Calculated properties

Formula  Method  Result
B for Si in plane 4 (site 1, with 4 Si as neighbours) at a contact of amorphous Co0.50Si0.50 on Si, sample 3  r2SCAN (VASP, relaxed, k points: 4)  segregation energy from the bulk -0.246 eV; shift of the electron barrier 0.704 eV; volume added by the dopant -9.78 Å³
insertion GeH(CH<sub>3</sub>) + H<sub>3</sub>C–SiH<sub>3</sub> → H<sub>3</sub>C–GeH(CH<sub>3</sub>)–SiH<sub>3</sub>  MP2 (PySCF)  insertion barrier 66.72 kJ/mol; reaction energy -154.02 kJ/mol; singlet-triplet gap of the attacker 113.83 kJ/mol
O-doped Cu Σ3(111) GB (GB model 2, interstitial site 1)  PET-MAD (a learned potential)  segregation energy per defect -0.356 eV; boundary energy -0.934 J/m²; excess volume 0.687 Å
substitutional B on Si site 3 (1 Ge and 3 Si neighbours) in plane 5 of the a-Ti<sub>0.50</sub>(Si,Ge)0.50/Si<sub>0.5</sub>Ge<sub>0.5</sub> contact (wide sample 3)  a tunnelling model on r2SCAN (VASP, relaxed)  log10 of the contact resistivity in Ω cm² -9.28
oxygen on Al(111) at +4% strain  r2SCAN (VASP)  O adsorption energy at 1/4 ML -4.49 eV; O adsorption energy from 1/4 to 1/2 ML -5.07 eV; change in work function at 1/4 ML 0.12 eV; upright O vibration at 1/4 ML 394 cm⁻¹
P for Si in the film (site 1, with 1 Ni and 3 Si as neighbours) at a contact of amorphous Ni0.50Si0.50 on Si, sample 3  a tunnelling model on HSE06 with spin–orbit coupling  log10 of the contact resistivity in Ω cm² -8.56
Σ7(123) tungsten bicrystal interface with oxygen incorporated interstitially at site 1  PET-MAD (a learned potential)  segregation energy per defect -3.49 eV; excess volume 0.417 Å
Al_Si at the a-Ti<sub>0.33</sub>Si<sub>0.67</sub>/Si contact (plane 2, site 1, 4 Si neighbours, sample 2)  a tunnelling model on HSE06 with spin–orbit coupling  log10 of the contact resistivity in Ω cm² -8.97
As for Si in plane 3 (site 1, with 4 Si as neighbours) at a contact of amorphous Ti0.33Si0.67 on Si, sample 1  a tunnelling model on r2SCAN (VASP, relaxed)  log10 of the contact resistivity in Ω cm² -9.42
Si hopping along Si³⁺-O-Ge(for Si⁴⁺) at a Si(110)/SiO2 interface, model D (across 32: Si-O-Si 178°)  PET-MAD (a learned potential)  formation energy relative to the atom in crystalline Si 4.62 eV; energy change in the hop -1.07 eV
CH2CHF leaving F3Si-CH2CHF2  MP2 (PySCF)  barrier 1.392 eV; reaction energy -0.507 eV
As_Ge in the film at the a-Ti<sub>0.50</sub>(Si,Ge)0.50/Si<sub>0.5</sub>Ge<sub>0.5</sub> interface (wide sample 6, site 24, coordinated by 7 Ti)  r2SCAN (VASP, relaxed)  segregation energy from the bulk -1.39 eV; shift of the electron barrier -0.0171 eV; volume added by the dopant 0.586 Å³
Se for Si in the film (site 5, with 7 Ti and 1 Ge as neighbours) at a contact of amorphous Ti0.50(Si,Ge)0.50 on Si0.5Ge0.5, sample 21  PET-MAD (a learned potential, unrelaxed)  segregation energy from the bulk -2.49 eV
oxygen left on a one-atom-thick rhodium overlayer on the (111) face of iridium by an exposure of 50 L to O<sub>2</sub> at 450 K  the mean of r2SCAN and BEEF-vdW  adsorption energy of the last O atoms -1.51 eV; mean O adsorption energy -1.74 eV
S-doped Mo Σ13(320) GB (substitutional, open site + tight site)  PET-MAD (a learned potential, grain ang: 18, relaxed ang: 13)  segregation energy per defect -1.79 eV; boundary energy 0.0841 J/m²; excess volume 0.915 Å
Ga-on-Ge substitution with 8 Ti and 1 Ge neighbours in the film of the a-Ti<sub>0.50</sub>Ge<sub>0.50</sub>-on-Ge contact (site 11, sample 1)  a tunnelling model on r2SCAN (VASP, relaxed)  log10 of the contact resistivity in Ω cm² -9.09